First-principles data

r²SCAN run on InGaZnO₄ in the amorphous phase, O atom (bonded to 2 In, 1 Ga and 1 Zn; 3.87 Å from the defect) at interstitial H (charge -1; as a hydroxyl; nearest metals Ga at 2.4 Å, In at 2.6 Å, Ga at 2.7 Å, Zn at 2.8 Å and In at 3.3 Å) (remark: such values missed their lab check; a learned potential made the glass; it may ionize in a larger cell; metals trap two of the electrons, and in HSE06 such forms are almost never as stable as charge +1; the sign means little, as η is near 1) finished: oxygen-17 quadrupolar coupling C_Q = 1.99 MHz, EFG asymmetry parameter η = 0.94